{"formula": "Na₂(OH)Br", "sg": "P2₁/m", "xc": "PBE", "bulk modulus [GPa]": 13}